DFT results

## D022 Al3Ti
vdW-DF3-opt2 results
a-axis lattice constant: 3.826 Å
unit-cell edge length c: 8.591 Å
measured: a = 3.85, c = 8.6 Å (Al3Ti type (DO22))

## rutile GeO2
r2SCAN+D4 results
a-axis lattice constant: 4.398 Å
unit-cell edge length c: 2.867 Å
measured: a = 4.4, c = 2.87 Å (C4 (rutile) type)